First-principles data

Q: What does PBEsol give for InAl2PAs2 (I-4m2) (remark: doubtful)?
A: The static relative permittivity is 12.8.

Task: estimate the PET-OMat-S (machine-learned potential) result for AgGa5Te8 (P-42m) (remark: without LO-TO splitting).
Answer: highest optical phonon frequency at Γ 220 cm⁻¹

Q: What does HSE06 give for NaK2Cl3 (I4/mmm) (remark: doubtful: it includes the strain energy of another functional's geometry)?
A: The formation energy is -1.98 eV/atom.

Task: estimate the PBEsol result for Ba4Tl3InBi2As2 (Cm).
Answer: formation energy -0.66 eV/atom